Computed values

Formula; Space group; System; Method; Remark; Result
low-density amorphous structure of InGaZnO4 at 4.75 grams per cubic centimetre; -; "O atom (neighbours Ga at 1.87 Å (which has 4 O), In at 2.13 Å (4 O), In at 2.15 Å (4 O); 3.08 Å from the defect) at an O vacancy (charge +1; the missing O was bonded to 1 In, 1 Ga and 1 Zn; nearest metals Zn at 1.9 Å, In at 2.1 Å, Ga at 2.1 Å, Ga at 3.1 Å and Zn at 3.7 Å)"; HSE06 on r2SCAN geometries; "not checked against measurements; a learned potential made the glass; this form is never the stable one in HSE06"; "isotropic ¹⁷O hyperfine constant a_iso -109 MHz; smallest-magnitude principal value of the ¹⁷O hyperfine tensor -95.0 MHz; oxygen-17 principal hyperfine parameter A of intermediate magnitude -95.0 MHz; principal ¹⁷O hyperfine coupling constant of largest magnitude -136 MHz"
SiCl2 adsorbed on the Si/Ti-terminated Ti5Si3(0001) surface; -; -; detailed balance with unit sticking on RPBE//rev-vdW-DF2; "the same calculation in rev-vdW-DF2 missed its lab check on binding energies; the program warned about an electronic state; some starts fell apart, so it may be short-lived"; "base-10 logarithm of the desorption rate constant in s⁻¹ at 200 °C -9.0; base-10 logarithm of the desorption rate constant in s⁻¹ at 300 °C -4.4; base-10 logarithm of the desorption rate constant in s⁻¹ at 400 °C -1.2"
C2H4 adsorbed on monolayer MoS2 (freestanding); -; molecularly adsorbed at 0.72 per nm²; rev-vdW-DF2//r2SCAN+rVV10; not checked against measurements; E_ads (negative for stable adsorption) -0.19 eV
monoclinic HfO2(-111) hydroxylated to 2.3 bridged and 2.3 terminal OH groups/nm²; -; "N atom (bonded to 2 H and C, and to Hf of the surface; donating an H bond to O) of intact adsorbed aniline, surface coverage 0.76 nm⁻²"; PBEsol ΔSCF on r2SCAN+rVV10 geometries; not checked against measurements; ΔBE(N 1s) vs. N bonded to 2 H and C in C6H5NH2(g) -0.52 eV
bcc V; -; crystal structure from r2SCAN; r²SCAN; -; "ballistic conductance per unit area across the (001) plane 2.19 ×10¹⁵ S/m²; ballistic conductance per unit area across the (110) plane 2.10 ×10¹⁵ S/m²; ballistic conductance per unit area across the (111) plane 2.10 ×10¹⁵ S/m²"
EtSH adsorbed on bare β-Ga2O3(010); -; coverage 0.73 per nm², intact; r2SCAN+rVV10; "the surface is metastable, as it has a lower form; at best metastable, as a reacted form is lower in r2SCAN+rVV10"; "E_def,surf 0.45 eV; adsorbate deformation energy 0.10 eV; interaction energy of the deformed adsorbate and surface -2.25 eV; non-local van der Waals contribution to the adsorption energy -0.32 eV"
Al2Ti5C3; R-3m; crystal structure from r2SCAN; GGA-PBEsol; -; "ballistic conductance per unit area across the (0001) plane 0.146 ×10¹⁵ S/m²; ballistic conductance per unit area across the (10-10) plane 0.486 ×10¹⁵ S/m²; ballistic conductance per unit area across the (11-20) plane 0.465 ×10¹⁵ S/m²; ballistic conductance per unit area across the (10-11) plane 0.485 ×10¹⁵ S/m²"
the reaction Mo(PhEt)* → Mo(cyclo[C(CHCH3)CHCHCHCHCH])* + H* on Mo(111); -; PhEt: ethylbenzene; harmonic transition-state theory on optB88-vdW//rev-vdW-DF2; the same calculation in rev-vdW-DF2 missed its lab check on barriers; "log10 of the rate constant of the forward reaction in s⁻¹ at 200 °C 7.8; log10 of the rate constant of the forward reaction in s⁻¹ at 300 °C 8.5; log10 of the rate constant of the forward reaction in s⁻¹ at 400 °C 9.0; log10(k_rev/s⁻¹) at 300 °C, per site at unit coverages 5.6"
gas-phase reaction cyclo[C(CCH2)CHCHCHCH] → cyclo[C(CCH)CHCHCHCH] + H; -; -; a collision-limit estimate on ωB97M-V//PBE0-D3(BJ) with Lindemann falloff; not checked against measurements; upper-limit log10 k (k in s⁻¹) at 300 °C with 100 Pa of N2 as bath gas -14.3
amorphous In-Ga-Zn oxide (In:Ga:Zn = 10:1:1); -; "In atom (bonded to 5 O; 2.83 Å from the defect) at interstitial H (charge +1; as a hydroxyl; nearest metals Zn at 2.4 Å, In at 2.6 Å, Ga at 2.6 Å, In at 2.7 Å and In at 2.8 Å)"; LAK on r2SCAN geometries; "such values missed their lab check, which had only other elements; a learned potential made the glass"; ¹¹⁵In nuclear quadrupole coupling constant (C_Q) 282 MHz
gas-phase ligand exchange Nb((CH3)3CN)(N(CH3)2)3 + SiH2Cl2 → Nb((CH3)3CN)(N(CH3)2)2Cl + SiH2ClN(CH3)2; -; -; ωB97X-D3(BJ); -; "first reactant's reacting Nb–N bond length 2.00 Å; Mayer bond order of the reacting Nb-N bond in the first reactant 0.85; net charge on the Nb atom in reactant 1 by Hirshfeld partitioning 0.78 e; internuclear distance of the reacting Si–Cl bond in the second reactant 2.04 Å; Mayer bond order of the reacting Si-Cl bond in the second reactant 1.18; Hirshfeld charge of the silicon atom in the second reactant 0.35 e"
low-cristobalite SiO2 (101) facet terminated by single silanols at 4.9/nm²; -; "C atom (in C10H23MoN3; bonded to 3 H and N) of the adsorbed product of the step O-Mo(NtBu)2(NMe2)* + O → O-Mo(NtBu)2(NMeCH2)* + OH (earlier: Mo(NtBu)2(NMe2)2 binds at O-H and loses NMe2 as HNMe2), surface coverage 0.61 nm⁻²"; HSE06 ΔSCF on r2SCAN+rVV10 geometries; "its lab check passed, but had no case like this; the product may have lower forms"; C 1s XPS peak position on a binding-energy scale zeroed at the adsorbate-free surface's vacuum level and calibrated with one measured line 291.97 eV
reaction Ti(N(CH3)2)3(Cp)* → Ti(cyclo[CCHCHCHCH])(N(CH3)2)3* + H* on Si-terminated TiSi(210) (axes b < c < a); -; -; harmonic transition-state theory on optB88-vdW//rev-vdW-DF2; "the same calculation in rev-vdW-DF2 missed its lab check on barriers; the barrier may be too low, as DFT didn't follow the whole path"; "log10 of the rate constant of the forward reaction in s⁻¹ at 200 °C 7.9; log10 of the rate constant of the forward reaction in s⁻¹ at 300 °C 8.7; log10 of the rate constant of the forward reaction in s⁻¹ at 400 °C 9.2; log10(k_rev/s⁻¹) at 300 °C, per site at unit coverages 0.5; log10 of the reactive sticking coefficient at 300 °C -0.1"
amorphous In-Ga-Zn oxide (In:Ga:Zn = 2:1:2); -; "O atom (bonded to 3 In and 1 Zn; 3.01 Å from the defect) at interstitial H (charge +1; as a hydroxyl; nearest metals In at 2.6 Å, Zn at 2.7 Å, In at 2.7 Å, In at 2.7 Å and In at 2.8 Å)"; LAK on r2SCAN geometries; "such values missed their lab check; a learned potential made the glass"; oxygen-17 quadrupolar coupling C_Q -2.13 MHz
polar Pca2₁ Hf0.5Zr0.5O2 containing La on 6.25% of cation sites together with compensating O-site vacancies on 1.56% of O sites; -; +1% biaxial strain relative to the polar phase's (111) plane, lowest-energy orientation for this phase, one Hf15Zr15La2O63 SQS cell; r2SCAN+rVV10; not checked against measurements; energy difference from the polar Pca2_1 film, E − E_film(Pca2_1) 0.0 meV per formula unit
c-Si (Fd-3m) at a substitutional As doping level of 9.2×10²⁰ cm⁻³ (atomic fraction 1.85%); -; host at its undoped r2SCAN lattice constants, with an ordered array of neutral impurities; r²SCAN; not checked against measurements; computed E_g(strained) − E_g(unstrained) for the dopant-induced lattice strain alone 0.000 eV